Computed values

PBEsol predicts that VGeO4 [Cmmm] (superlattice with a 1 + 1 repeat) has a mean Ge–neighbor distance (6 nearest neighbors) of 1.897 Å.
PBEsol predicts that RuPtNi2Si2Ge2 [Pm] (superlattice with a 1 + 1 repeat) has a mean Ge–neighbor distance (6 nearest neighbors) of 2.447 Å and a mean Si–neighbor distance (6 nearest neighbors) of 2.445 Å.